Crystal & Case & Method & Widest F–Te–O angle [degrees] \\
\hline
gaseous TeOF4⁺ & doublet, cation of: tetrafluorooxotellurium & ωB97X-D3(BJ) & 125 \\